Computed values

orthorhombic CIN [Pmmn], 1.5 GPa; DD-r²SCANH; computed smallest direct gap: 6.337 eV